Simulation summary

When Ni6AuAg3In2 (P3m1) is calculated with DFT (r2SCAN), the unit-cell edge length a is 4.935 Å and the lattice parameter c is 8.960 Å.
We ran DFT (r2SCAN) on C27NbSi26 (F-43m) and found that its unit-cell edge length a is 13.13 Å.
When Ge2HfN8Si3 (R-3m) is calculated with hybrid DFT (HSE06), the unit-cell edge length a is 5.706 Å and the lattice parameter c is 14.25 Å.
We ran DFT (r2SCAN) on MgPd9Ta2 (P4/mmm) and found that its unit-cell edge length a is 3.930 Å and its lattice parameter c is 11.81 Å.
When Hg-site Ga (Ga_Hg) in HgMnTe2 (R-3m) (site fraction 1/7) is calculated with DFT (PBEsol), the unit-cell edge length a is 3.856 Å, the lattice parameter c is 22.86 Å, the avg. dopant–NN distance (6 neighbors) is 3.168 Å and the ΔV_atom/V_atom is -0.594 %.
When CsKP2Zn2 (C2/m) is calculated with DFT (r2SCAN), the unit-cell edge length a is 7.059 Å, the b-axis lattice constant is 4.077 Å, the lattice parameter c is 10.93 Å, the volumetric mass density is 3.852 g/cm^3, the average nearest-neighbor distance is 2.771 Å and the average nearest-neighbor distance around P (CN = 3) is 2.353 Å.
We ran DFT (r2SCAN) on Cu2HfIn2Ni2Ti (P-4m2) and found that its unit-cell edge length a is 4.387 Å and its lattice parameter c is 6.216 Å.
We ran DFT (r2SCAN) on Au-site Zr (Zr_Au) in Au2Ti (I4/mmm) (site fraction 1/18) and found that its unit-cell edge length a is 3.442 Å, its lattice parameter c is 8.689 Å, its avg. dopant–NN distance (10 neighbors) is 2.880 Å and its ΔV_atom/V_atom is 1.701 %.
When Fe-site Cu (Cu_Fe) (next to 8 Fe) in Co3Fe5 (R-3m) (site fraction 1/20) is calculated with DFT (r2SCAN), the unit-cell edge length a is 4.014 Å, the lattice parameter c is 19.66 Å, the avg. dopant–NN distance (8 neighbors) is 2.472 Å and the ΔV_atom/V_atom is 0.334 %.
When Hf-site Pt (Pt_Hf) (4-fold site) in Hf3Si2 (P4/mbm) (site fraction 1/24) is calculated with DFT (r2SCAN), the unit-cell edge length a is 6.944 Å, the lattice parameter c is 3.676 Å, the avg. dopant–NN distance (4 neighbors) is 2.722 Å and the ΔV_atom/V_atom is -1.186 %.
We ran DFT (r2SCAN) on CoGeLi2S4 (Pc) and found that its unit-cell edge length a is 6.215 Å, its b-axis lattice constant is 6.517 Å and its lattice parameter c is 9.991 Å.
When Au substituting for Ga (site 1 of 2) in gamma-GaSe (R3m) (1 in 14) is calculated with r2SCAN+D3(BJ), the unit-cell edge length a is 3.801 Å, the lattice parameter c is 23.54 Å, the avg. dopant–NN distance (4 neighbors) is 2.514 Å and the ΔV_atom/V_atom is 0.038 %.
We ran DFT (r2SCAN) on Ag-site Cd (Cd_Ag) (site 2 of 2) in Ag2CuPTe4 (I-4) (site fraction 1/8) and found that its unit-cell edge length a is 6.315 Å, its lattice parameter c is 11.67 Å, its avg. dopant–NN distance (4 neighbors) is 2.871 Å and its ΔV_atom/V_atom is 1.240 %.
When Sr-site Rb (Rb_Sr) in MgSe2Sr (R-3m) (site fraction 1/7) is calculated with DFT (r2SCAN), the unit-cell edge length a is 4.168 Å, the lattice parameter c is 20.50 Å, the avg. dopant–NN distance (6 neighbors) is 3.218 Å and the ΔV_atom/V_atom is 1.266 %.
We ran DFT (r2SCAN) on Al-site Pt (Pt_Al) (site 2 of 2) in D022 titanium trialuminide (site fraction 1/27) and found that its unit-cell edge length a is 3.828 Å, its lattice parameter c is 8.528 Å, its avg. dopant–NN distance (12 neighbors) is 2.778 Å and its ΔV_atom/V_atom is -0.188 %.
We ran DFT (r2SCAN) on In2Ga2As3Sb (Fmm2) and found that its unit-cell edge length a is 8.454 Å, its b-axis lattice constant is 8.496 Å and its lattice parameter c is 12.05 Å.